DFT results

r2SCAN+D3(BJ) predicts that NbW2S3Te3 (Cm, no. 8) ((100) in-plane biaxial strain of +1.2%) has a lattice constant a of 13.59 Å, a lattice constant b of 3.457 Å, a lattice constant c of 10.58 Å, a density of 7.570 g/cm³, a mean distance to the nearest neighbour of 2.504 Å and a shortest distance from S to its first shell of neighbours of 2.380 Å.
DFT-r2SCAN gives FeCu2Al4 (R-3m) (R-3m order with 100% unlike pairs) a lattice constant a of 4.080 Å, a lattice constant c of 19.73 Å, a density of 5.094 g/cm³ and a mean distance to the nearest neighbour of 2.444 Å.